{"compound": "C3NH5Br", "space_group": "No. 2", "system": "2D sheet, 2L", "method": "r²SCAN+rVV10", "cleavage energy [J m-2]": 0.35}
{"compound": "YZnPS", "space_group": "R-3m", "system": "sheet, 2 layers", "method": "HSE06+D3", "cleavage energy [J m-2]": 0.22}